First-principles data

## YFe2O4 (C2/m)
r²SCAN+U results
C46: -5.1 GPa

## RbMg4Mn6O15 (Im-3m)
r²SCAN+U results
C11: 221 GPa
C12: 80.6 GPa
C44: 90.5 GPa

## SrCa3Ni (P-1)
r²SCAN+rVV10 results
C45: 1.0 GPa
C46: -1.1 GPa
C56: -2.7 GPa

## CaCr(CO3)2 (P-1)
r²SCAN+U results
C24: -3.2 GPa
C25: -13.5 GPa
C26: 6.7 GPa
C34: -12.8 GPa
C35: -6.2 GPa
C36: 3.1 GPa

## barium pyrovanadate (P-1)
r2SCAN meta-GGA results
C44: 15.2 GPa
C55: 26.7 GPa
C66: 23.2 GPa
C14: 7.0 GPa
C15: -11.8 GPa
C16: -3.6 GPa

## TaVSb4 (Cm)
r2SCAN meta-GGA results
C11: 223 GPa
C12: 48.7 GPa
C13: 31.2 GPa
C22: 144 GPa
C23: 56.8 GPa
C33: 184 GPa

## La8NiCu2 (C2/m)
r2SCAN meta-GGA results
C11: 50.2 GPa
C12: 36.1 GPa
C13: 34.3 GPa
C22: 48.7 GPa
C23: 29.0 GPa
C33: 55.2 GPa

## Y3As2P (P-3m1)
r2SCAN meta-GGA results
C11: 159 GPa
C12: 40.6 GPa
C13: 52.8 GPa
C33: 147 GPa
C44: 71.4 GPa
C14: 17.0 GPa

## EuBi2S4 (Pnma)
r2SCAN meta-GGA results
C11: 98.0 GPa
C12: 37.6 GPa
C13: 38.7 GPa
C22: 95.7 GPa
C23: 41.6 GPa
C33: 89.4 GPa

## Mn5Ga (Cmmm)
r2SCAN meta-GGA results
C11: 146 GPa
C12: 68.7 GPa
C13: 36.8 GPa
C22: 108 GPa
C23: 69.2 GPa
C33: 146 GPa

## Cs2Ti2S9 (R3)
r²SCAN+rVV10 results
C11: 24.7 GPa
C12: 14.1 GPa
C13: 8.6 GPa
C33: 72.7 GPa
C44: 7.9 GPa
C14: 0.6 GPa

## Mg2Pd3Al (P-3m1)
r2SCAN meta-GGA results
C11: 202 GPa
C12: 98.0 GPa
C13: 77.1 GPa
C33: 212 GPa
C44: 35.7 GPa
C14: -25.5 GPa

## tin sesquiselenide (R-3m)
r²SCAN+rVV10 results
C11: 82.0 GPa
C12: 24.9 GPa
C13: 23.4 GPa
C33: 39.2 GPa
C44: 8.4 GPa
C14: -1.7 GPa

## Sr5Au2Bi5 (C2/m)
r²SCAN+rVV10 results
C11: 81.2 GPa
C12: 25.7 GPa
C13: 28.7 GPa
C22: 66.3 GPa
C23: 33.7 GPa
C33: 49.9 GPa

## BaB2Se4 (Cccm)
r²SCAN+rVV10 results
C44: 17.5 GPa
C55: 10.5 GPa
C66: 22.0 GPa

## Tl2Sn2Si2O7 (P-3m1)
r2SCAN meta-GGA results
C11: 132 GPa
C12: 55.7 GPa
C13: 21.3 GPa
C33: 53.0 GPa
C44: 13.7 GPa
C14: -2.1 GPa